| Formula | Symmetry | Case | Functional | Remark | A_iso(⁴⁷Ti) [MHz] | ⁴⁷Ti anisotropic hyperfine coupling b (A∥ = a + 2b) [MHz] |
|---|---|---|---|---|---|---|
| anatase titanium dioxide | I4_1/amd, no. 141 | bismuth atom occupying a titanium lattice site (Bi_Ti), charge 0, spin 1/2, about D2d symmetry, nucleus: Ti with 6 O at 1.93 to 1.97 Å, 3.17 Å from the atom with the most spin, mean of 4 alike | r2SCAN on HSE06 geometries | this charge is never the stable one; in a test radical the isotropic part was over 25% off the all-electron value | 2.30 | 0.40 |